{"compound": "amorphous Ga-Zn oxide (Ga:Zn = 2:1)", "system": "O atom (bonded to 1 Ga and 2 Zn; 2.93 Å from the defect) at an O vacancy (charge 0; the missing O was bonded to 3 Ga; nearest metals Ga at 1.4 Å, Ga at 1.6 Å, Ga at 2.0 Å, Zn at 3.4 Å and Ga at 3.5 Å)", "method": "HSE06 on r2SCAN geometries", "remark": "such values missed their lab check; a learned potential made the glass", "C_Q (e²qQ/h) of ¹⁷O [MHz]": 4.98}
{"compound": "amorphous ternary oxide containing indium and zinc in a mole ratio of 1 to 1", "system": "O atom (bonded to 1 In and 3 Zn; 3.59 Å from the defect) at an O vacancy (charge +2; the missing O was bonded to 1 In and 2 Zn; nearest metals Zn at 2.0 Å, Zn at 2.1 Å, In at 2.2 Å, Zn at 3.4 Å and Zn at 3.6 Å)", "method": "LAK on r2SCAN geometries", "remark": "such values missed their lab check; a learned potential made the glass", "C_Q (e²qQ/h) of ¹⁷O [MHz]": 3.15}
{"compound": "amorphous ternary oxide containing indium and zinc in a mole ratio of 1 to 5", "system": "O atom (bonded to 4 Zn; 2.85 Å from the defect) at an O vacancy holding two H (charge +2; as one H on metal and a hydroxyl; the missing O was bonded to 2 In and 2 Zn; nearest metals Zn at 1.9 Å, Zn at 1.9 Å, In at 2.6 Å, In at 2.9 Å and Zn at 3.3 Å)", "method": "HSE06 on r2SCAN geometries", "remark": "such values missed their lab check; a learned potential made the glass; the sign means little, as η is near 1", "C_Q (e²qQ/h) of ¹⁷O [MHz]": -2.59}
{"compound": "amorphous In-Ga oxide (In:Ga = 2:1)", "system": "O atom (bonded to 2 In and 1 Ga at 1.90 to 2.11 Å), defect-free, quenched sample 6", "method": "HSE06 on r2SCAN geometries", "remark": "such values missed their lab check; a learned potential made the glass", "C_Q (e²qQ/h) of ¹⁷O [MHz]": 4.18}